Simulation summary

At the PBE level, hexagonal AlB2 [P6/mmm] shows a crystal density of 3.13 g/cm³, an energy relative to the most stable decomposition products of 10 meV/atom, a cohesive energy per atom of 5.35 eV/atom and an electronic DOS g(EF) of 0.13 per eV per atom. Measurements on AlB2 (P6/mmm) find a density of 3.17 g/cm³ (hexagonal, X-ray density). According to PBE, orthorhombic Sr2FeF6 [Cmce] has a crystal density of 4.01 g/cm³, an energy relative to the most stable decomposition products of 36 meV/atom and a cohesive energy per atom of 4.91 eV/atom. At the r²SCAN level, Hg3(AsO4)Br [P213] shows a crystal density of 8.79 g/cm³, an energy relative to the most stable decomposition products of -4 meV/atom and a cohesive energy per atom of 2.70 eV/atom. According to r²SCAN, triclinic Cu2B2O5 [P-1] has a crystal density of 4.14 g/cm³, an energy relative to the most stable decomposition products of 93 meV/atom and a cohesive energy per atom of 5.52 eV/atom. According to PBE, trigonal Si2O3I2 [P321] has a crystal density of 2.78 g/cm³, an energy relative to the most stable decomposition products of 36 meV/atom and a cohesive energy per atom of 4.91 eV/atom. According to r²SCAN, orthorhombic SrBr2 [Pbcn] has a crystal density of 3.60 g/cm³, an energy relative to the most stable decomposition products of 24 meV/atom and a cohesive energy per atom of 3.88 eV/atom. When SrBr2 (P4/n) is measured, the density is 4.2 g/cm³ (297 K) and the cohesive energy is 264.7 kcal/mol, or 3.826 eV per atom. At the r²SCAN+U level, triclinic CoFeF8 [P-1] shows a crystal density of 3.58 g/cm³. According to r²SCAN+U, triclinic Mn2Nb2O9 [P1] has a crystal density of 5.08 g/cm³ and an energy relative to the most stable decomposition products of 38 meV/atom.